DFT results

## amorphous SiO2 on amorphous InGaZnO4 (model 2), Si atom (bonded to 4 O at 1.58 to 1.79 Å; 5.2 Å from the defect's centre; 4.5 Å into the amorphous SiO2 from the interface) at an O vacancy with added 2 H (charge +4; 0.2 Å into the amorphous SiO2 from the interface) in a stack
r²SCAN ΔSCF on HSE06 geometries results
remark: atoms' shifts narrowly missed their lab check; one small model of the interface; atoms move off their sites; the passivant doesn't stay bonded at the defect; the frozen core made Si's shifts 12% too large in test molecules
change in the same atom's Si 2p binding energy on introducing the defect: 3.36 eV

## HfZrO4 (Pc), Al on Hf's site next to F on O's site, polar orthorhombic phase, Hf and Zr in alternate (001) planes, charge -2, on the O site with 2 Hf at 2.04 to 2.13 Å and 1 Zr at 2.17 Å, atom: Hf with 6 O at 2.01 to 2.25 Å and 1 F at 2.37 Å, 2.4 Å from the defect
r²SCAN ΔSCF results
remark: such values missed their lab check, which had only other elements; the frozen core may make Hf's shifts 10 to 20% too large
initial-state component of the hafnium 4f XPS chemical shift, referenced to the defect-free host: -0.01 eV

## Si$_{2}$H$_{6}$_ad → SiH$_{3}$SiH$_{2}$_ad + H_ad on RhSi(011) (MnP-type, Si-terminated, axes b < a < c)
rev-vdW-DF2 results
remark: further bonds break past the saddle
Si–H distance in the transition state, breaking bond: 2.14 angstrom
ν$_{imag}$ of the transition state (magnitude, slab frozen): 271 cm-1
net Bader charge of the adsorbate at the transition state: 0.02 e
ΔZPE‡ (forward): -0.06 eV

## Mo$_{3}$Al (Pm$\bar{3}$n, cubic), vacancy-mediated Cu diffusion, substitutional on the Mo site, paired with V_Mo
optB86b-vdW on r²SCAN geometries results
remark: not checked against measurements; an upper bound; activation energies built on it missed their lab check
E$_{m}$ along [010]: 3.05 eV
upper bound on the migration barrier for three-dimensional diffusion: 3.19 eV
energy of the highest solute–vacancy exchange transition state above the lowest-energy solute–vacancy pair: 1.70 eV

## ZrN (Fm$\bar{3}$m, cubic), B at a vacancy trap on the Zr sublattice, boron with 3 N in its first coordination shell
r2SCAN results
remark: rough, from a coarse k-mesh
Ω$_{rel}$: -3.3 Å³

## vitreous GeSe, reaction Ge-Ge + HF → Ge-F + H-Ge of one molecule with one Ge-Ge bond, one selected 2.62 Å bond with a low TS, the attacked Ge bonded to 2 Se and 2 Ge, the leaving Ge bonded to 1 Se and 2 Ge at 81° and 101° to the bond
r²SCAN on r²SCAN+rVV10 geometries results
remark: not checked against measurements; a learned potential made the glass
E(pre-reaction complex) − E(empty glass) − E(free molecule): 0.37 eV

## InGaZnO$_{4}$ (P2/m, monoclinic), Si–Zn defect pair (SiGa–ZnGa), ordered-cation model, N↑ − N↓ equivalent to 1 μB at q = +1 and 0 μB at q = 0
r2SCAN results
remark: one charge would lose its carrier to a band; such energies were too low in their lab check
photon energy of vertical emission on electron capture at charge +1, if radiative: 1.47 eV
E$_{opt}$ (vertical), hole photoionization to the valence band from charge +1: 0.32 eV

## amorphous GaZnO_x (Ga/Zn = 1/1), O atom (bonded to 2 Ga and 2 Zn; 2.85 Å from the defect) at interstitial H (charge -1; as a hydroxyl; nearest metals Zn at 2.3 Å, Zn at 2.5 Å, Zn at 2.6 Å, Zn at 2.6 Å and Ga at 2.8 Å)
LAK on r²SCAN geometries results
remark: such values missed their lab check; a learned potential made the glass; metals trap two of the electrons
¹⁷O NMR quadrupolar coupling parameter C_Q: 3.13 MHz

## vitreous SrTiO$_{3}$, reaction Ti-O + HCl → Ti-Cl + H-O of one molecule with one Ti-O bond, local environment of one typical 1.8 Å bond: 4 O around the attacked Ti, 1 Ti and 3 Sr around the departing O, with angles of 109°, 114° and 124° to the bond at the latter
r²SCAN+rVV10 results
remark: this method missed its lab check on reaction energies; a learned potential made the glass; other bonds change too; the search is unsure in glasses with a metal; the molecule falls apart with no barrier; the attacked bond doesn't fully break; includes a lasting rearrangement of the glass
reaction energy relative to the gas-phase molecule and the pristine glass (negative = exothermic): 0.20 eV

## amorphous InGaO_x (In/Ga = 2/1), Ga atom (bonded to 6 O at 1.85 to 2.13 Å), quenched sample no. 3, free of defects
LAK on r²SCAN geometries results
remark: such values missed their lab check; a learned potential made the glass
⁷¹Ga QCC (C_Q): -13.2 MHz

## chlorinated α-Al$_{2}$O$_{3}$(0001) surface: 5.1 terminal Cl per nm², 5.1 bridging OH per nm², reaction O-H* + ZrCl4 → O-ZrCl3* + HCl (first ligand exchange), cell area 1.37 nm²
transition-state theory on HSE06-D3(BJ)//r²SCAN+rVV10 results
remark: r2SCAN+rVV10 missed its lab check on barriers
log10 reaction rate (s⁻¹ per free site, from the gas, 1 Torr, 100 °C): -17.5
log10 reaction rate (s⁻¹ per free site, from the gas, 1 Torr, 200 °C): -13.7
log10 reaction rate (s⁻¹ per free site, from the gas, 1 Torr, 300 °C): -11.2
log10 reaction rate (s⁻¹ per free site, from the gas, 1 Torr, 400 °C): -9.4
common logarithm of the rate coefficient in s⁻¹ for reaction from the adsorbed state at T = 100 °C: -11.9
common logarithm of the rate coefficient in s⁻¹ for reaction from the adsorbed state at T = 200 °C: -6.8

## the reaction SiCl4* → SiCl3* + Cl* on Si-terminated C54-TiSi2(111) precovered with 3.3 (Cp) per nm², 1.82 nm² cell
harmonic transition-state theory on rev-vdW-DF2 results
remark: this method missed its lab check on clean surfaces' barriers; may be too fast, as any rise to the separated fragments isn't counted
lg(k$_{fwd}$/s⁻¹) at 200 °C: 2.4
lg(k$_{fwd}$/s⁻¹) at 300 °C: 4.3
lg(k$_{fwd}$/s⁻¹) at 400 °C: 5.7
log10 of the reactive uptake coefficient at 300 °C, excluding site blocking by the layer: -8.2